| Formula | Symmetry | System | Functional | Ionization potential [eV] |
|---|---|---|---|---|
| (0 1 0)-oriented Ga3Al2As3Sb2 surface | Cm, monoclinic | 4.1 Å slab | hybrid DFT (HSE06) | 5.58 |
| tin titanium oxide (SnTiO3) | P21/m, monoclinic | (0 1 0) slab, 7.5 Å slab | r2SCAN+rVV10 | 6.10 |
| Li4SSe | P4/mmm | (101) surface, 16.7 Å film | DFT-LDA | 4.71 |
| strontium magnesium arsenide (SrMg2As2) | P-3m1, trigonal | (11-20) slab, 17.6 Å slab | DFT (PBEsol) | 4.26 |